Simulation summary

We ran harmonic transition-state theory on optB88-vdW//rev-vdW-DF2 on the reaction Ru(dmpd)2* → Ru(CH3C(CH)CHC(CH2)CH3)(dmpd)* + H* on Ru(10-15) precovered with 5.9 NH per nm² (1.69 nm² cell, dmpd: 2,4-dimethylpentadienyl) (remark: the same calculation in rev-vdW-DF2 missed its lab check on clean surfaces' barriers; the layer rearranges into a higher form than its reference, and a lower one may exist; the search may have missed a lower arrangement of the layer; may be too fast, as any rise to the separated fragments isn't counted) and found that its lg(k_fwd/s⁻¹) at 200 °C is 9.8, its lg(k_fwd/s⁻¹) at 300 °C is 10.3, its lg(k_fwd/s⁻¹) at 400 °C is 10.7 and its log10 γ (reaction probability per gas-phase collision with the surface, no blocking by the layer, 300 °C) is 0.0.

When the reaction NH2N* → NHN* + H* on Rh(100) is calculated with harmonic transition-state theory on optB88-vdW//rev-vdW-DF2 (remark: the same calculation in rev-vdW-DF2 missed its lab check on barriers), the lg(k_fwd/s⁻¹) at 200 °C is 5.0, the lg(k_fwd/s⁻¹) at 300 °C is 6.2, the lg(k_fwd/s⁻¹) at 400 °C is 7.0 and the log10 of the reverse reaction rate per site in s⁻¹ at unit coverages and 300 °C is 0.9.

We ran harmonic transition-state theory on rev-vdW-DF2 on the Ir(acac)3* → Ir(CH₃C(O)CC(CH₃)O)(acac)2* + H* step on iridium (111) bearing 11.2 adsorbed Al atoms per nm² (1.61 nm² cell, acac: acetylacetonate) (remark: this method missed its lab check on clean surfaces' barriers; the surface itself rearranges; the layer rearranges into a higher form than its reference, and a lower one may exist; the search may have missed a lower arrangement of the layer; may be too fast, as any rise to the separated fragments isn't counted) and found that its lg(k_fwd/s⁻¹) at 200 °C is 0.9, its lg(k_fwd/s⁻¹) at 300 °C is 3.0, its lg(k_fwd/s⁻¹) at 400 °C is 4.6 and its base-10 logarithm of the reactive sticking coefficient at 300 °C is 0.0.